Calculated properties

PBEsol + Landauer transport gives the asymmetric 64° grain boundary (7 -5 10)/(3 -1 22) in C11b WSi2 (remark: the same calculation in r2SCAN missed its lab check on pure metals' clean boundaries; a lower structure may exist; sensitive to the cell, as the crystal has few channels) a RA of 13.5 fΩ m², a 1 − T̄ for electrons incident from the (7 5̄ 10) grain (T̄ = mean transmission probability) of 67.6 %, a 1 − T̄ for electrons incident from the (3 1̄ 22) grain (T̄ = mean transmission probability) of 69.3 % and a Landauer conductance per unit area of 0.05061 ×10¹⁵ S/m².
optB88-vdW//r2SCAN+rVV10 predicts that the reaction [S]* + Ru(EtCp)2 → EtCp* + [S]Ru(EtCp) (Ru(EtCp)2 = bis(ethylcyclopentadienyl)ruthenium) at a full inhibitor layer of benzenethiol (bound by PhSH → C6H5* + S* + ½ H2; 1.9 per nm²) on bare Ru(0001) (1.57 nm² cell) (remark: not checked against measurements; from a constrained structure, not a true saddle) has an E_TS relative to the separated reactants of 1.50 eV and an energy barrier with respect to the adsorbed state of 2.51 eV.